Computed values

* elemental silicon (Fd-3m), Te substituting for Si at an undissociated screw dislocation, Burgers vector 1/2⟨110⟩, line along ⟨110⟩, core structure: glide set, reconstructed with a double period, one defect per 15.4 Å of line: HSE06 on r²SCAN geometries (remark: the same calculation in r2SCAN missed its lab check) binding energy to the dislocation (positive = attractive) at a Fermi level 0.22 eV above the VBM 0.44 eV, binding energy to the dislocation (positive = attractive) at a Fermi level 0.95 eV above the VBM 1.28 eV
* carborundum (P6₃mc), Sc dopant on the Si sublattice at the C core of the 90° Shockley partial on the basal plane, 4H polytype, Burgers vector 1/3⟨1-100⟩, line along ⟨11-20⟩, glide plane (0001), core structure: glide set, with the single-period reconstruction, one defect per 12.3 Å of line: r²SCAN (remark: this method missed its lab check in Si) defect–dislocation interaction energy at defect charge q = -1, with attraction counted as positive 1.17 eV, defect–dislocation interaction energy at defect charge q = 0, with attraction counted as positive 1.92 eV